Computed values

According to r²SCAN+U, FeTaO4 (Pna21) has a volume of 10.9 Å³/atom.